First-principles data

At the r2SCAN meta-GGA level, W diffusion along the coincidence interface of Mo(001) with TiN(001) (matched at 8:9 surface cells, rotated by 45°, TiN strained by -0.7% and -0.7%) (remark: this method missed its lab check; an idealized interface) shows an energy of substitutional W relative to the lowest-energy W configuration there of 0.00 eV, an energy of the W_Mo–V_Mo pair relative to the most stable W state there of 0.44 eV and an excess energy of interstitial or interstitialcy W over the most favorable W state there of 1.85 eV.

At the RPBE level, W diffusion in bulk hcp Ru (remark: the same calculation in r2SCAN missed its lab check) shows an energy of substitutional W relative to the lowest-energy W configuration there of 0.00 eV and an energy of the W_Ru–V_Ru pair relative to the most stable W state there of 2.64 eV.

According to DFT (PBEsol), W diffusion along the coincidence interface of Ir(111) with Ti-terminated TiN(111) (matched at 16:13 surface cells, rotated by 13.9°, TiN strained by 0.8% and 0.8%) (remark: the same calculation in r2SCAN missed its lab check; an idealized interface) has an energy of substitutional W relative to the lowest-energy W configuration there of 0.00 eV.